Simulation summary

1. unsupported (01-12) slab of corundum-type α-Al2O3 (space group R-3c) containing 8 cation layers, indexed on a 4.8 × 4.8 × 13.0 Å cell, 2×2 cell, bare, doped with 1 Y for Al per 97 Å² cell, dopants in the outermost cation layer: r2SCAN+rVV10 (remark: not checked against measurements) solution energy (taking up bixbyite Y2O3 and giving off corundum) -0.006 eV per Y, doping-induced change in the vacuum level difference (dopant-side surface minus opposite surface) -0.96 eV
2. surface step NH2* + O* → NH* + OH* on the (211) face of iridium: harmonic transition-state theory on RPBE//rev-vdW-DF2 (remark: the barrier may be too low, as DFT didn't follow the whole path; a much lower path may exist) log10 of the forward rate coefficient in s⁻¹ per surface site at 200 °C, for unit coverages of the reactants -6.6, log10 of the forward rate coefficient in s⁻¹ per surface site at 300 °C, for unit coverages of the reactants -3.3, log10 of the forward rate coefficient in s⁻¹ per surface site at 400 °C, for unit coverages of the reactants -0.9, log10 k_b (s⁻¹ per site, unit coverages) at 300 °C -0.5
3. free-standing (01-11) film of 8 cation layers cut from hexagonal (P-3m1) La2O3, indexed on a 3.9 × 3.9 × 6.1 Å cell, bare: r2SCAN+rVV10 (remark: not checked against measurements) cation interlayer distance d_1,2, counted from the surface and averaged over the two sides of the slab 2.922 Å, cation interlayer distance d_2,3, counted from the surface and averaged over the two sides of the slab 2.992 Å, cation interlayer distance d_3,4, counted from the surface and averaged over the two sides of the slab 2.962 Å, cation interlayer distance d_4,5, counted from the surface and averaged over the two sides of the slab 2.972 Å
4. amorphous phase of In-Ga-Zn-O with 2:1:1 cation stoichiometry, In atom (with a share of the trapped electrons; neighbours O at 2.11, 2.11, 2.35 and 2.43 Å; nearest metal Ga at 2.74 Å; 2.82 Å from the defect) at interstitial H (charge -1; as a hydroxyl; nearest metals In at 2.5 Å, In at 2.7 Å, Zn at 2.7 Å, In at 2.8 Å and Ga at 3.0 Å): r²SCAN (remark: such values missed their lab check, which had only other elements; a learned potential made the glass; metals trap two of the electrons, and in HSE06 such forms are almost never as stable as charge +1; includes a lasting rearrangement of the glass) ¹¹⁵In quadrupole coupling C_Q (eQV_zz/h) -366 MHz, asymmetry parameter of the nuclear quadrupole interaction 0.58
5. V_O containing one H in amorphous In_2Ga_1Zn_2O_x, charge +1, with H bonded to Zn at 1.63 Å, In at 1.88 Å, and 2.56 Å from the nearest O: r²SCAN (remark: a learned potential made the glass; this method's wavenumbers just missed their lab check) highest-frequency H vibrational mode (harmonic) 1791 cm⁻¹, Q_B(H) -0.44 e
6. gaseous PI, name: phosphorus monoiodide: PBE0-D3(BJ)//ωB97X-D3(BJ) (remark: not checked against measurements) vertical ionization energy 8.75 eV, adiabatic ionisation potential (AIP) 8.70 eV, electron affinity (vertical) 1.27 eV, adiabatic electron affinity 1.38 eV, negative-ion vertical detachment energy 1.43 eV
7. the reaction N2* → 2 N* on Mo(110) precovered with 5.3 CN per nm², 1.12 nm² cell: harmonic transition-state theory on r2SCAN+rVV10//rev-vdW-DF2 (remark: the same calculation in rev-vdW-DF2 missed its lab check on clean surfaces' barriers; the layer rearranges into a higher form than its reference, and a lower one may exist; any barrier to entering the layer is left out) log10 of the reactive sticking probability at 300 °C, assuming no blocking by the layer -3.4
8. oxidative attack of ClO⁻ on the Si–Si bond of the Si(OH)3–SiH3 cluster model of Si in water, 3 further explicit waters, etchant at 1 mol/L, one-step oxidation: ωB97M-V/SMD//B3LYP-D4 (remark: this method missed its lab check) ΔG(separated reactants → reactant complex) at 25 °C 11.4 kJ mol⁻¹, Gibbs energy of the transition state relative to the separated reactants (2 Si-O bonds form, Si-Si breaks and O-Cl breaks, 25 °C) 34.7 kJ/mol, Gibbs free energy of the product complex relative to the separated reactants at 25 °C -521.9 kJ mol⁻¹
9. amorphous phase of In-Ga-Zn-O with 4:2:3 cation stoichiometry, O atom (bonded to 1 In and 2 Zn; 3.44 Å from the defect) at interstitial H (charge -1; as H on metal; nearest metals Ga at 1.8 Å, In at 1.8 Å, Zn at 2.5 Å, In at 2.8 Å and Ga at 2.8 Å): r²SCAN (remark: not checked against measurements; a learned potential made the glass; usually not the lowest form at this charge; without the cell's charged background, about 0.2 eV higher per unit of positive charge; with the core hole its sign may differ) initial-state chemical shift of the O 1s binding energy from its mean in the defect-free film -0.08 eV, initial-state O 1s core-level binding energy shift relative to the same atom in the defect-free structure 0.11 eV
10. amorphous Si3N4 with 4.3×10¹⁴ cm⁻² NH2 and 4.3×10¹⁴ cm⁻² NH, reaction [C4H7O2]* + MoO2Cl2 → Cl* + [C4H7O2]MoO2Cl at a full inhibitor layer of butanoic acid (bound by nPrCOOH + NH2* → C4H7O2* + NH3; 4.3 per nm²), 1.16 nm² cell, gas at 10 Pa: transition-state theory on optB88-vdW//r2SCAN+rVV10 (remark: not checked against measurements; a higher saddle may lie on the way; from a constrained structure, not a true saddle; its edge-sharing tetrahedra may be unusually reactive; one patch of a glass that a learned potential made; other bonds change too; the slab has a lower form; the true top may be higher; with estimated vibrations) base-10 logarithm of the per-site net rate in s⁻¹ at 250 °C, assuming no competing reactions -23.3, base-10 logarithm of the per-site net rate in s⁻¹ at 400 °C, assuming no competing reactions -18.2, base-10 logarithm of the per-site net rate in s⁻¹ at 550 °C, assuming no competing reactions -14.9
11. cubic Ag (Fm-3m), CTB on (111): r²SCAN (remark: rough) excess volume per unit fault area, ΔV/A 0.01 Å
12. (Ga, Ta) co-doped TiO2 in the α-PbO2 structure (3 Ga and 3 Ta on Ti sites per 8 f.u.), one quasi-random cell, stress-free, space group P1: r2SCAN+rVV10 (remark: not checked against measurements; the α-PbO2-type cell's phonons weren't tested) average length of the bonds to tantalum 1.965 Å, effective CN of Ta atoms 5.5, average length of the bonds to titanium 1.926 Å, effective CN of Ti atoms 5, average length of the bonds to gallium 1.980 Å, effective CN of Ga atoms 5.7
13. amorphous phase of In-Ga-Zn-O with 1:3:2 cation stoichiometry, O atom (of a hydroxyl; neighbours Ga at 1.87 Å (which has 5 O); H at 0.969 Å; 0.97 Å from the defect) at interstitial H (charge -1; as a hydroxyl; nearest metals Ga at 2.4 Å, Zn at 2.6 Å, In at 3.0 Å, Ga at 3.1 Å and Zn at 3.3 Å): LAK ΔSCF on r2SCAN geometries (remark: a learned potential made the glass; metals trap two of the electrons, and in HSE06 such forms are almost never as stable as charge +1; includes a lasting rearrangement of the glass; without the cell's charged background, about 0.2 eV higher per unit of positive charge) O 1s chemical shift in binding energy, referenced to the average of all O sites in the defect-free film 1.23 eV
14. TiN(111), with a full layer of F in the places of the next N: r2SCAN ΔSCF on r2SCAN+rVV10 geometries (remark: its lab check passed, but had no case like this; an idealized termination; its calibration, in a metal, may not carry over) Ti 2p3/2 XPS binding energy in the bulk interior, Fermi-level referenced and calibrated to a single measured line 454.73 eV
15. hydroxylated m-HfO2(-111) slab with 2.3 singly coordinated and 2.3 bridge-bonded OH groups per nm² of surface, O atom (in C5H7O2; bonded to C, and to Hf of the surface; accepting an H bond from O; one of 2 alike) of reacted acetylacetone (enol) (split into C5H7O2 (on Hf) and H (on O)), coverage 0.76 per nm²: r2SCAN on r2SCAN+rVV10 geometries (remark: other products may be lower) O Bader charge (ground state) -1.27 e, final-state partial charge on O from Bader analysis, including the charge of the core hole -0.76 e, number of electrons gained by the adsorbate on core-hole formation from Bader analysis, which overestimates the charge transfer 0.18, highest minus lowest initial-state O 1s core-level shift (CLS) among like atoms 0.16 eV
16. loss of one Cl atom from adsorbed SiCl2 to the surface, forming SiCl* and Cl*, on Si-terminated TaSi2(10-12): harmonic transition-state theory on optB88-vdW//rev-vdW-DF2 (remark: the same calculation in rev-vdW-DF2 missed its lab check on barriers; the saddle is mainly another motion than the bond's breaking) base-10 logarithm of the forward reaction rate constant in s⁻¹ at 200 °C 8.6, base-10 logarithm of the forward reaction rate constant in s⁻¹ at 300 °C 9.2, base-10 logarithm of the forward reaction rate constant in s⁻¹ at 400 °C 9.6, log10 k_b (s⁻¹ per site, unit coverages) at 300 °C 4.5, log10 of the reactive sticking coefficient at 300 °C 0.0